{"compound": "rock-salt LaS", "space_group": "Fm-3m", "experiment": "bulk modulus 89 GPa", "method": "r²SCAN+rVV10", "bulk modulus B [GPa]": 88}
{"compound": "AgCuZnSnTe₄", "space_group": "I4̄", "method": "r²SCAN+rVV10", "cell volume per atom [Å^3/atom]": 29.9}
{"compound": "ordered MnCoGe₀.₂₅Si₀.₇₅", "space_group": "Pm", "method": "r2SCAN", "specific surface energy of the easiest face in its most favourable termination [J/m²]": 1.49, "Φ (lowest-energy face, lowest-energy termination) [eV]": 4.42}
{"compound": "LiDySe2", "space_group": "R-3m", "system": "(0001) surface", "method": "r²SCAN+rVV10", "remark": "4f levels left out", "ionization energy [eV]": 4.66}
{"compound": "Mg4Ti5OsO16", "space_group": "P1", "system": "(001) surface", "method": "r2SCAN", "surface formation energy [J/m²]": 0.95}
{"compound": "Tb2Mo2C3", "space_group": "C2/m", "method": "r2SCAN", "cell volume per atom [Å^3/atom]": 14.9}
{"compound": "Sr₂YbTaO₆ (strontium ytterbium tantalum oxide)", "space_group": "P2₁/c", "method": "r2SCAN", "volumetric mass density [g cm⁻³]": 7.51, "signed distance to the hull of all other phases (positive above) [meV per atom]": -52, "energy of cohesion [eV/atom]": 6.44}
{"compound": "Bi₄Ta₂O₁₁ (bismuth tantalum oxide)", "space_group": "P1̄", "method": "an optimally tuned hybrid (PBE-based)", "optimally tuned short-range exact-exchange fraction [%]": 21.8, "second central moment of the Wannier function used in the tuning procedure [Å²]": 1.17}
{"compound": "HoSc(BO₃)₂", "space_group": "R3̄", "method": "HSE06", "remark": "4f moments left out", "net spin moment [μ_B/atom]": 0.00}
{"compound": "Co7Ni", "space_group": "Fm-3m", "method": "r2SCAN", "elastic shear modulus [GPa]": 95, "E [GPa]": 247}
{"compound": "Gd-Ni compound GdNi₅", "space_group": "P6/mmm", "system": "(112̄1) slab", "method": "r2SCAN", "surface formation energy [J/m²]": 2.02}
{"compound": "Y3In", "space_group": "P63/mmc", "method": "r2SCAN", "heat of formation [eV/atom]": -0.35}